DFT results

Calculations on the gas-phase dissociative electron attachment e⁻ + Ta(NtBu)(NEtMe)3 → Ta(NtBu)(NEtMe)2 + NEtMe⁻ with B2GP-PLYP-D3(BJ)//ωB97X-D3(BJ) (remark: not checked against measurements) yield a thermochemical threshold energy at 0 K of 3.58 eV.
Calculations on the gas-phase dissociative electron attachment e⁻ + Hacac → CH3C(O)CHC(CH2)OH⁻ + H (parent molecule: acetylacetone (enol)) with ωB97M-V//ωB97X-D3(BJ) (remark: not checked against measurements) yield a thermochemical threshold energy at 0 K of 1.83 eV.
Calculations on dissociative electron ionisation of an isolated WF4Cl molecule giving neutral WF4, Cl⁺ and 2 outgoing electrons with r2SCAN-D4//ωB97X-D3(BJ) (remark: not checked against measurements) yield a thermochemical threshold energy at 0 K of 16.52 eV.
Calculations on the EI fragmentation MoF5(OH) + e⁻ → [OH]⁺ + MoF5 + 2e⁻ (gas phase) with CCSD(T)//ωB97X-D3(BJ) (remark: not checked against measurements; some of this molecule's thresholds have a large triples correction) yield a thermochemical threshold energy at 0 K of 15.79 eV.
Calculations on the gas-phase dissociative electron attachment e⁻ + PPhCl2 → PPhCl + Cl⁻ with B2GP-PLYP-D3(BJ)//ωB97X-D3(BJ) (remark: not checked against measurements) yield a thermochemical threshold energy at 0 K of -0.22 eV.
Calculations on the gas-phase dissociative electron attachment e⁻ + SnOF → SnF⁻ + O with B2GP-PLYP-D3(BJ)//ωB97X-D3(BJ) (remark: not checked against measurements) yield a thermochemical threshold energy at 0 K of 2.31 eV.
With CCSD(T)//ωB97X-D3(BJ), we obtain for the gas-phase ion-pair formation e⁻ + RhMe2 → RhMe⁺ + CH3⁻ + e⁻ (remark: not checked against measurements; spin-contaminated) a thermochemical threshold energy at 0 K of 10.22 eV.
With PBE0-D3(BJ)//ωB97X-D3(BJ), we obtain for the gas-phase dissociative electron attachment e⁻ + Ge(OEt)2 → Ge(OEt) + OEt⁻ (remark: not checked against measurements) a thermochemical threshold energy at 0 K of 2.27 eV.
Calculations on dissociative electron attachment to gas-phase GaI2 yielding GaI⁻ + I with PBE0-D3(BJ)//ωB97X-D3(BJ) (remark: not checked against measurements) yield a thermochemical threshold energy at 0 K of 0.64 eV.
With ωB97M-V//ωB97X-D3(BJ), we obtain for the electron-attachment-induced cleavage of vapor-phase ReO3 into neutral ReO2 and the atomic oxygen anion (remark: not checked against measurements) a thermochemical threshold energy at 0 K of 4.90 eV.
Calculations on the gas-phase dissociative electron attachment e⁻ + Hf(NMe2)(OH)3 → Hf(NMe2)(OH)2 + OH⁻ with B2GP-PLYP-D3(BJ)//ωB97X-D3(BJ) (remark: not checked against measurements) yield a thermochemical threshold energy at 0 K of 3.91 eV.
With r2SCAN-D4//ωB97X-D3(BJ), we obtain for electron-induced dipolar dissociation (DD) of an isolated Mo(C6H6) molecule into [C6H6]⁺ and Mo⁻ (remark: not checked against measurements) a thermochemical threshold energy at 0 K of 9.38 eV.
With ωB97M-V//ωB97X-D3(BJ), we obtain for the gas-phase dissociative electron attachment e⁻ + Hf(OEt)2 → Hf(OEt) + OEt⁻ (remark: not checked against measurements) a thermochemical threshold energy at 0 K of 3.56 eV.
With B2GP-PLYP-D3(BJ)//ωB97X-D3(BJ), we obtain for dissociative electron ionisation of an isolated Ir(O)H2 molecule giving neutral IrH2, O⁺ and 2 outgoing electrons (remark: not checked against measurements) a thermochemical threshold energy at 0 K of 18.34 eV.
With ωB97M-V//ωB97X-D3(BJ), we obtain for the gas-phase dissociative ionization e⁻ + iPr → C3H6⁺ + H + 2 e⁻ (parent molecule: isopropyl radical) (remark: not checked against measurements) a thermochemical threshold energy at 0 K of 10.98 eV.
With B2GP-PLYP-D3(BJ)//ωB97X-D3(BJ), we obtain for the gas-phase ion-pair formation e⁻ + GeMe3Cl → GeMe3⁺ + Cl⁻ + e⁻ (remark: not checked against measurements) a thermochemical threshold energy at 0 K of 7.22 eV.
With CCSD(T)//ωB97X-D3(BJ), we obtain for the gas-phase dissociative ionization e⁻ + Al(OMe)3 → Al(OMe)2 + OCH3⁺ (rearranged) + 2 e⁻ (remark: not checked against measurements) a thermochemical threshold energy at 0 K of 12.11 eV.
Calculations on the gas-phase dissociative ionization e⁻ + FeCp(OH) → Fe(OH) + Cp⁺ + 2 e⁻ with PBE0-D3(BJ)//ωB97X-D3(BJ) (remark: not checked against measurements; a ground state's spin is unsure) yield a thermochemical threshold energy at 0 K of 11.79 eV.
Calculations on the gas-phase ion-pair formation e⁻ + AlMe2(dmae) → AlMe2⁻ + dmae⁺ (rearranged) + e⁻ (dmae: 2-dimethylaminoethoxo) with PBE0-D3(BJ)//ωB97X-D3(BJ) (remark: not checked against measurements) yield a thermochemical threshold energy at 0 K of 9.80 eV.
With CCSD(T)//ωB97X-D3(BJ), we obtain for dissociative electron attachment to gas-phase IrOF3 yielding IrOF2⁻ + F (remark: not checked against measurements; some of this molecule's thresholds have a large triples correction) a thermochemical threshold energy at 0 K of 0.02 eV.
Calculations on the gas-phase dissociative electron attachment e⁻ + MoCl(OH) → Mo(OH)⁻ + Cl with ωB97M-V//ωB97X-D3(BJ) (remark: not checked against measurements) yield a thermochemical threshold energy at 0 K of 3.53 eV.
Calculations on the gas-phase EI fragmentation InO2 + e⁻ → [InO]⁺ (ion–neutral complex) + O + 2e⁻ with PBE0-D3(BJ)//ωB97X-D3(BJ) (remark: not checked against measurements) yield a thermochemical threshold energy at 0 K of 11.20 eV.
With B2GP-PLYP-D3(BJ)//ωB97X-D3(BJ), we obtain for the gas-phase ion-pair formation e⁻ + EtC≡CEt → CH3CHCCCH2CH3⁺ + H⁻ + e⁻ (parent molecule: 3-hexyne) (remark: not checked against measurements) a thermochemical threshold energy at 0 K of 10.22 eV.
Calculations on gas-phase dissociative attachment (e + Ti(CF3)Cl3 → CF3⁻ + TiCl3) with ωB97M-V//ωB97X-D3(BJ) (remark: not checked against measurements) yield a thermochemical threshold energy at 0 K of 0.05 eV.